Calculated properties

Within r²SCAN, NiScSe (space group Pnma) (no spin) is found to have a formation energy of -0.88 eV/atom.
Ac3Rb2AsS4 (space group P63/mmc, No. 194) was studied in r2SCAN+rVV10, where its formation energy equals -2.06 eV/atom.